Computed values

TaNiCu (space group P-6m2) / PET-OMat-S (machine-learned potential) / lowest optical-branch frequency at the BZ center (negative for an imaginary mode): 89.95 cm^-1
SrCuBi (space group P-6m2) / GGA-PBEsol / lowest optical-branch frequency at the BZ center (negative for an imaginary mode): 60.27 cm^-1
MgIn2 (space group C2/c) / GGA-PBEsol / lowest optical-branch frequency at the BZ center (negative for an imaginary mode): 30.86 cm^-1
Cs2HgBr (space group Cmcm) / PET-MAD-S 1.6 (machine-learned potential) / lowest optical-branch frequency at the BZ center (negative for an imaginary mode): 15.18 cm^-1